Computed values

With DFT (PBEsol), we obtain for BaFeSbO6 [P312] (spins ferromagnetic) a volume of 14.5 Å³ per atom.
With DFT (PBEsol), we obtain for cubic LaTi<sub>7</sub>O<sub>12</sub> [Im-3] an energy of formation of -2.92 eV per atom.
With SevenNet-0 (machine-learned potential), we obtain for tetragonal Hf<sub>2</sub>CrIr [P4/mmm] a volume of 17.0 Å³ per atom.
With HSE12s, we obtain for tetragonal BaCrS<sub>2</sub> [P4/nmm] a net moment of 1.00 μB per atom.